Within r2SCAN+rVV10//rev-vdW-DF2, the reaction SiI3N(C(CH3)(NCH3))(CH3)* → Me-amd* + SiI3* on Si-terminated MnP-type RhSi(011) (axes b < a < c) (Me-amd: N,N'-dimethylacetamidinate) (remark: the same calculation in rev-vdW-DF2 missed its lab check; only an estimate, as no saddle converged; a reactant or product has no intact minimum; further bonds break past the saddle) is found to have a transition-state energy relative to the gas-phase reactant of -0.87 eV.
Within optB88-vdW//r2SCAN+rVV10, the reaction [I]* + HfCl4 → Cl* + [I]HfCl3 at a full inhibitor layer of iodoethane (bound by EtI → C2H5* + I*; 2.7 per nm²) on clean Cu(111) surface (supercell area of 1.48 nm²) (remark: not checked against measurements; from a constrained structure, not a true saddle; the products lie above the transition state; the top may be a constrained point on the way into the layer) is found to have an energy of the transition state with respect to the separated reactants of -0.38 eV.
Interstitial Ru (Ruᵢ) in SeZn was studied in DD-RSH-CAM (remark: a lower state may be missing; this method missed its lab check on levels), where its zero-phonon line for hole capture in charge state 0 equals 1.88 eV, its structural relaxation energy after a defect of charge 0 captures a hole equals 0.46 eV, its average vibrational quantum for hole capture by a center of charge 0 equals 20 meV, its lower bound on the electron–phonon coupling strength (Huang–Rhys S) for hole capture at defect charge 0 equals 23.0, its classical hole capture barrier (q = 0) equals 1.10 eV and its emission peak energy for radiative hole capture in charge state 0 equals 1.42 eV.
Within r2SCAN+rVV10, cubic rocksalt (B1) Al₀.₆₇Sc₀.₃₃N with 50% gallium substitution on the cation sublattice (cell and ions relaxed to zero stress, single Ga₂₄Sc₁₆Al₈N₄₈ SQS cell) is found to have an effective coordination number (ECN) of N of 5.9 and a mean N bond length of 2.136 Å.
Within RPBE, diffusion of the Mo vacancy along the coincidence interface of tetragonal MoSi2(110) with Si-terminated 3C-SiC(111) (4:9 heterointerface supercell, azimuthal angle 0.1°, misfit strain of -2% and -2.3% accommodated in SiC) (remark: the same calculation in r2SCAN missed its lab check; an idealized interface; may depend on the cell's width) is found to have a [1̄11] migration barrier of 3.45 eV, a migration barrier in the plane, perpendicular to [1̄11] of 3.67 eV, a minimum migration barrier over directions, relative to the bulk value of -1.88 eV and a migration barrier in the easiest direction minus the bulk's, plus the segregation energy of -3.26 eV.
Within scalar-relativistic r2SCAN, a single gas-phase pair of neutral S and Sb atoms (lowest electronic state found, positive when Sb carries the partial positive charge) is found to have a dipole moment at a separation of 2 Å of 1.44 D and a dipole moment at a separation of 2.2 Å of 2.16 D.
Within DFT-LDA, polar orthorhombic (Pca21) HfO2 with Co on 6.25% of the cation sites and compensating vacancies on 3.12% of the O sites (stress-free, one quasi-random Hf30Co2O62 cell) (remark: not checked against measurements) is found to have a calculated bandgap energy (counting any defect levels) of 0.27 eV.
Within harmonic transition-state theory on rev-vdW-DF2, the reaction TaI5* + AlCl2* → TaI4* + AlCl2I* on Al-terminated Al3Ta(110) (remark: this method missed its lab check on barriers) is found to have a log10 k_b (s⁻¹ per site, unit coverages) at 300 °C of -1.5.
A Ga atom (neighbours O at 1.82, 1.83, 1.83 and 1.88 Å; nearest metal Ga at 3.03 Å; 2.47 Å from the defect) at interstitial H (charge 0; as H on metal; nearest metals Zn at 1.8 Å, Zn at 1.9 Å, Ga at 2.5 Å, Ga at 3.2 Å and Zn at 3.5 Å) in amorphous Ga-Zn mixed oxide with a molar Ga-to-Zn ratio of 1:1 was studied in LAK on r2SCAN geometries (remark: a learned potential made the glass; the structure isn't a minimum in HSE06; the isotropic part lacks core polarization; this form is never the stable one in HSE06), where its A_iso(⁶⁹Ga) equals -36.7 MHz, its smallest-magnitude principal value of the ⁶⁹Ga hyperfine tensor equals -36.1 MHz, its intermediate-magnitude principal value of the ⁶⁹Ga hyperfine tensor equals -36.6 MHz and its largest-magnitude principal component of the gallium-69 hyperfine interaction equals -37.6 MHz.
Within r2SCAN meta-GGA, rocksalt GaN co-doped with 2.08% Be on the cation sublattice and 2.08% O on the anion sublattice (cell and ions relaxed to zero stress, single Ga₄₇BeN₄₇O SQS cell) (remark: the same calculation in HSE06 missed its lab check) is found to have a calculated bandgap energy (counting any defect levels) of 1.24 eV.
Within r2SCAN meta-GGA, a Zn atom (neighbours O at 1.95, 1.97, 2.02 and 2.03 Å; H at 1.68 Å; nearest metal Zn at 2.84 Å; 1.68 Å from the defect) at interstitial H (charge 0; as H on metal; nearest metals Zn at 1.7 Å, In at 2.4 Å, Zn at 2.8 Å, In at 2.9 Å and Zn at 3.1 Å) in amorphous In-Zn mixed oxide with a molar In-to-Zn ratio of 1:2 (remark: a learned potential made the glass; the structure isn't a minimum in HSE06; this form is never the stable one in HSE06) is found to have a s-channel spin population in the atom's projector augmented-wave sphere of -0.015 electrons, a p contribution to the atom's net spin in its projector augmented-wave (PAW) sphere of -0.006 electrons and a d spin density integrated over the atom's PAW sphere of 0.112 electrons.
Within r2SCAN meta-GGA, Ni migration by the vacancy mechanism in C54 TiSi2 in Fddd (path: the lowest for long-range travel along one line, on Ti's site, paired with a vacancy of Ti) (remark: not checked against measurements) is found to have a lowest eigenvalue of the saddle-point elastic dipole tensor relative to the orientation-averaged ground state (positive for lattice expansion) of 2.7 eV, a middle principal value of the elastic dipole difference between the transition state and the orientational average of the ground state, positive for expansion of 9.4 eV and a largest principal value of the saddle-point elastic dipole tensor relative to the orientationally averaged ground-state dipole tensor (positive for lattice expansion) of 17.1 eV.
polar orthorhombic (Pca21) ZrO2 with Sr on 3.12% of the cation sites and compensating vacancies on 1.56% of the O sites ((111) film at +1% biaxial strain, one quasi-random Zr31SrO63 cell) was studied in r2SCAN+rVV10, where its ρ equals 5.895 g/cm3 and its effective polar vibrational mode frequency equals 291 cm-1.
Within r2SCAN on rescaled PBEsol geometries, cleavage through a sheet of Pd on Co sites in the (0001) plane of Co in P6₃/mmc (4.78 Pd atoms/nm² (1 per 4 primitive surface cells), charge-neutral supercell, cleaved between atomic layers 1.98 Å apart) (remark: not checked against measurements) is found to have a change in rigid work of separation per Pd atom relative to the pure crystal of -0.48 eV, a maximum traction under rigid separation (estimated at the PBEsol peak-traction opening) of 31.5 GPa and a relative shift of the maximum traction from the pure-crystal value, estimated at the opening of maximum traction in PBEsol of -9.2 %.
Within HSE06-D3(BJ)//r2SCAN+rVV10 with a ωB97M-V cluster correction, the etch step (*Si)(*SiF)SiF2 + HF(g) → (*SiF)SiF3 + *SiH (HF breaking the Si-Si back bond; once the site has reacted with 1 F2) on Si(110), with one F on each top Si atom (1.25 nm² cell) (remark: not checked against measurements) is found to have an energy of adsorption before reaction (negative = favourable) of -0.27 eV and a reaction energy from separated reactants to product of -2.04 eV.
gaseous HfCl2(OMe)2 (name: dichlorodimethoxohafnium) was studied in ωB97M-V//ωB97X-D3(BJ), where its O 2p character of the orbital vacated on vertical ionization equals 68 %, its H 1s character of the orbital vacated on vertical ionization equals 13 %, its Cl 3p character of the orbital vacated on vertical ionization equals 10 %, its C 2p character of the orbital vacated on vertical ionization equals 7 % and its root-mean-square (RMS) radius of the orbital from which the electron is removed in vertical ionization equals 2.3 Å.
Within PBE0-D3(BJ)//ωB97X-D3(BJ), gaseous MoO2Me (name: methyldioxomolybdenum) (remark: not checked against measurements; a ground state's spin is unsure) is found to have an adiabatic electron affinity EA_ad of 1.88 eV and a vertical detachment energy (VDE) of the anion of 2.52 eV.
a freestanding Hf₀.₅Zr₀.₅O₂ membrane with (101) faces and 8 cation layers, derived from the polar oIII polymorph (Pca2_1) (polar axis along c, alternating Hf and Zr planes, 1 OH⁻ adsorbed on the positive surface and 1 H⁺ on the negative surface per 37 Å² cell) was studied in one-shot HSE06 on r2SCAN+rVV10 orbitals and geometries (remark: this method missed its lab check; sensitive to the arrangement of H; the k-mesh can miss a band edge), where its ionization energy (IE) from the bulk VBM at the face with positive polarization charge equals 7.03 eV and its ionisation energy from the bulk band edge (polarisation's negative face) equals 6.88 eV.
Within r2SCAN-D4//PBE0-D3(BJ), gaseous [CoI2]2 (remark: a ground state's spin is unsure) is found to have an energy of the septet relative to the singlet of 6.2 kJ/mol.
Within harmonic transition-state theory on r2SCAN+rVV10//rev-vdW-DF2, the reaction SiCl3I* → SiCl2I* + Cl* on Si-terminated tetragonal WSi2(112) (remark: the same calculation in rev-vdW-DF2 missed its lab check on barriers) is found to have a log10 k_fwd (s⁻¹) at 200 °C of 5.2, a log10 k_fwd (s⁻¹) at 300 °C of 6.7, a log10 k_fwd (s⁻¹) at 400 °C of 7.7, a log10 k_b (s⁻¹ per site, unit coverages) at 300 °C of -8.4 and a common logarithm of the reaction probability per molecule striking the surface from the gas at 300 °C of -5.7.
Within r2SCAN + one-dimensional multiphonon theory with HSE06 coupling, Fe replacing Hf (Fe_{Hf}) in monoclinic HfO₂ (total magnetization (μB): 6 for q = +2, 5 for q = +1) (remark: the same atoms are lower as another defect; the spin is unsure; one charge would lose its carrier to a band; the host also self-traps holes; from an extrapolated curve; such values missed their lab check badly, and real capture can be far faster) is found to have a hole capture cross section by direct multiphonon emission at room temperature for the defect in charge state +1 of 3.9e-23 cm².
Within r2SCAN with half a core hole, an O atom (neighbours Zn at 2.05 Å (which has 4 O), In at 2.15 Å (6 O), In at 2.21 Å (5 O), In at 2.27 Å (6 O); 2.4 Å from the defect) at an O vacancy (charge +2; the missing O was bonded to 4 In; nearest metals In at 2.2 Å, In at 2.4 Å, In at 2.4 Å, In at 2.4 Å and Zn at 3.6 Å) in non-crystalline In–Ga–Zn oxide with [In]:[Ga]:[Zn] = 5:1:3 (remark: such values missed their lab check; a learned potential made the glass) is found to have an O K-edge NEXAFS onset shift referenced to the same atom without the defect of 0.12 eV and an O K-edge XANES centroid shift (same atom, with defect minus without) of -0.36 eV.
Within transition-state theory on ωB97M(2)//ωB97M-V, the gas-phase reaction Nb(NtBu)(NEt2)3 + SiH4 → Nb(NtBu)H(NEt2)2 + SiH3(NEt2) (remark: not checked against measurements; the saddle lies below the separated products; a lower saddle may have been missed) is found to have a log10 k_eff (s⁻¹) per molecule at 100 Pa co-reactant pressure and 200 °C of -4.8, a log10 k_eff (s⁻¹) per molecule at 100 Pa co-reactant pressure and 300 °C of -3.7 and a log10 k_eff (s⁻¹) per molecule at 100 Pa co-reactant pressure and 400 °C of -3.0.
the gas-phase dissociation GaMe3(CO)⁻ → GaMe3⁻ + CO was studied in ωB97M-V//ωB97X-D3(BJ) (remark: not checked against measurements), where its dissociation energy at 0 K equals 0.69 eV.